- InAlBAs3 (Cm): RPA@r²SCAN formation energy per atom -0.22 eV per atom
- La2Br4ICl (Amm2): DD-RSH-CAM+SOC calculated band gap Eg 4.18 eV
- TlTeH (P-1): PBE0-1/3+SOC calculated minimum direct energy gap 0.986 eV
- AgAl5 (P1): HSE06 hybrid DFT (remark: doubtful: it includes the strain energy of another functional's geometry) formation energy per atom 0.07 eV per atom